Q: What does r2SCAN give for FeMn<sub>2</sub>Pt<sub>2</sub>Ni<sub>4</sub> (Immm) (remark: not the ground state)?
A: The mean density of states in a window of roughly ±0.4 eV centred on E<sub>F</sub> is 0.766 states/eV per atom, the spin polarization near E<sub>F</sub> is -41.06 % and the maximum local spin moment is 3.796 Bohr magnetons.